compound & symmetry & system & functional & remark & result \\
\hline
Ta₅W₄Zn & P4/mmm, no. 123 & (101) slab, 9.5 Å thick film & GGA-PBEsol & - & density of states within about 0.2 eV of the Fermi level 0.712 states/eV per atom \\
NiPd₅ & P4/mmm, no. 123 & (110) slab, 7.7 Å thick film & GGA-PBEsol & - & density of states within about 0.2 eV of the Fermi level 1.755 states/eV per atom; spin polarisation near the Fermi level -37.71 %; largest spin moment on one atom 0.930 μB \\
CrMn₂Ni & P4/mmm, no. 123 & (110) slab, 6.1 Å thick film & r²SCAN & doubtful & density of states within about 0.2 eV of the Fermi level 0.552 states/eV per atom; spin polarisation near the Fermi level -33.16 %; largest spin moment on one atom 3.574 μB \\
Ta3Al2 & P4/mbm & - & r2SCAN+SOC & - & density of states within about 0.2 eV of the Fermi level 0.298 states/eV per atom \\